Simulation summary

[r²SCAN+rVV10] a 4-layer stack of GaSe in AbbA BccB CbbC BaaB stacking, sites lettered from the bottom, anions in capitals: Δz between the facing atomic planes of layers 1 and 2 (bottom layer = 1) = 3.309 Å, Δz between the facing atomic planes of layers 2 and 3 (bottom layer = 1) = 3.330 Å, Δz between the facing atomic planes of layers 3 and 4 (bottom layer = 1) = 3.309 Å
[DD-r²SCAN] gallium(III) arsenide, point defect Os_{Ga}, net spin 1 μB at charge 0 and 2 μB at charge -1 (remark: the spin is unsure; from an extrapolated curve; such barriers missed their lab check, and real ones can be far lower): classical hole capture barrier at charge -1 from the configuration coordinate diagram = 2.05 eV
[DD-PBE0 on HSE06 geometries] zinc-blende boron nitride, v_{N}–Mg_{B} complex, charge -1, spin 1/2, about Cs symmetry, nucleus: B with 4 N at 1.54 to 1.57 Å, 2.45 Å from the atom with the most spin, mean of 2 alike: a_iso(¹¹B) = 19.7 MHz, ¹¹B anisotropic hyperfine constant b (A∥ = a + 2b) = 2.05 MHz, C_Q(¹¹B) = -0.21 MHz, atomic spin population (Voronoi partitioning) = 0.019 electrons
[r²SCAN+rVV10] LiTaO3 (space group R3c), 180° domain boundary on (11-20), the Y wall, at +3% biaxial strain across the polar axis (remark: not checked against measurements): theoretical energy gap (of a single domain, on the supercell's k-mesh) = 4.28 eV, theoretical energy gap (with the walls, on the supercell's k-mesh) = 3.98 eV, upward shift of the valence band top from its single-domain position = 0.04 eV, CBM shift with respect to the single domain = -0.26 eV
[DD-RSH-CAM] gallium(III) phosphide, point defect Pd_{Ga}: nearest-neighbour Pd–P distance, charge state +1 = 2.29 Å, displacement of Pd from the lattice site in charge state +1 = 0.23 Å, nearest-neighbour Pd–P distance, charge state 0 = 2.33 Å, displacement of Pd from the lattice site in charge state 0 = 0.12 Å, nearest-neighbour Pd–P distance, charge state -1 = 2.32 Å, displacement of Pd from the lattice site in charge state -1 = 0.16 Å
[hybrid DFT (HSE06)] diamond (carbon), v_{C}–Be_{C} complex, net spin 0 μB at charge 0 and 1 μB at charge -1: mass-weighted atomic displacement between the relaxed 0 and -1 charge states = 1.09 amu^½ Å, maximum displacement of any atom between the q = 0 and q = -1 geometries = 0.34 Å
[r²SCAN on r²SCAN+rVV10 geometries] H-covered Ru(0001) (θ = 1 ML, fcc sites), N atom (in C12H33HfN4, which has no bond to the surface; bonded to 2 C and Hf; one of 3 alike) of reacted Hf(NEtMe)4 (turned into C12H33HfN4 (with H from the slab, with no bond to the surface)), coverage 0.63 per nm² (remark: other products may be lower; the hole is probably overscreened in this small cell): Bader charge of N with the core hole (hole charge included) = -1.21 e, adsorbate Bader electron gain in the core-hole state (overstates charge transfer) = 0.37
[DFT (PBEsol)] SiO2(101) (α-cristobalite, 4.9 single silanols/nm²), band of the bend of OH bonded to In and Si (one mode per cell) at the reacting site after the step O-SiMe3* + InMe3 → O-InMe2* + SiMe4 (earlier: SiMe3(NMe2) binds at O-H and loses NMe2 as HNMe2), 1.6 nm² cell (remark: such values missed their lab check in r2SCAN+rVV10; another conformer than in r2SCAN+rVV10; the product may have lower forms): harmonic wavenumber = 1071 cm^-1
[ωB97M-V/SMD//B3LYP-D4] the aqueous oxidation of the Si-Si bond of SiH(OH)2-SiH3 (a cluster model of silicon) by peracetic acid with HF, 3 further explicit waters, etchant at 1 mol/L, its parts already together, multistep oxidation (remark: this method missed its lab check; the change with temperature is unreliable): Gibbs free energy of activation ΔG‡ at 80 °C for the greatest climb from the reactants or any previously reached minimum = 79.6 kJ/mol, log10 of the pseudo-first-order Eyring rate constant per bond in s⁻¹ at 80 °C and 1 mol/L preassociated etchant = 1.1
[r²SCAN+rVV10] Ca on the Zn site at the 180° domain boundary on the (21-30) plane in wurtzite ZnO, an IDB* with a kink every 2½ cells, whose step moves those kinks, charge 0, one defect per 89 Å² of wall (remark: not checked against measurements): binding energy of the defect to the domain wall, positive for attraction = 0.107 eV, absolute domain-to-domain energy difference of the defect = 0.000 eV
[PW6B95-D3(BJ)//ωB97X-D3(BJ) (ωB97X-V for some structures)] reactant complex of the gas-phase oxidative addition Ru(PhEt) + SiHCl3 → RuH(SiCl3)(PhEt), triplet; PhEt: ethylbenzene (remark: not checked against measurements): ΔH(298 K) relative to separated reactants = -21.2 kJ/mol
[DFT (PBEsol)] Mo (space group Im-3m), randomly placed Pd atoms on Mo sites, 3.0 per 100 lattice sites: density ρ = 10.5 g/cc, volume change relative to the perfect crystal with the same number of lattice sites (uncertainty at least 0.5 percentage points) = -0.2 %
[detailed balance with unit sticking on RPBE//rev-vdW-DF2] CHD* on Pt(111), chd: 1,3-cyclohexadiene (remark: the same calculation in rev-vdW-DF2 missed its lab check on binding energies): log10(k_des/s⁻¹) at 200 °C = 11.3, log10(k_des/s⁻¹) at 300 °C = 12.6, log10(k_des/s⁻¹) at 400 °C = 13.4
[PBEsol ΔSCF on r²SCAN+rVV10 geometries] fluorinated monoclinic HfO2(-111), with 18.3 F per nm², surface Hf atom (bonded to 5 F and 2 O, and to Cl of the adsorbate; 1.1 Å below the adsorbate-free surface's top heavy atom) beside intact adsorbed AlCl3, coverage 0.76 per nm² (remark: its lab check passed, but had no case like this; the surface is metastable, as it has a lower form; a bond of the surface opens; less sure, as electrons probably drifted into a level that the hole pulls down; less sure for a transition metal in a compound): XPS chemical shift of Hf 4f7/2 from the substrate component = 1.98 eV
[DFT (r2SCAN)] silicon carbide (space group P6_3mc), C-site F at the Si core of the vacancy-type Frank partial dislocation, 4H polytype, Burgers vector 1/4[0001], line along ⟨11-20⟩, fault plane (0001), lowest core structure found, one defect per 12.3 Å of line: d_NN(F), bulk, q = +1 = 1.79 Å, Löwdin atomic charge on F in the bulk (q = +1) = -0.42 e
[transition-state theory on r²SCAN+rVV10] a-GeSe, reaction Ge-Ge + H2 → Ge-H + H-Ge of one molecule with one Ge-Ge bond, at one 2.55 Å bond picked as typical, with the attacked Ge bonded to 2 Se and 2 Ge, and the leaving Ge to 3 Se and 1 Ge at angles of 105°, 115° and 132° to the bond (remark: not checked against measurements; a learned potential made the glass; other bonds change too; may be several orders of magnitude too high; a higher saddle may lie on the way; no tunnelling or back reaction): lg k at 25 °C (rate constant k in s⁻¹, reactant molecule already beside the bond) = -5.3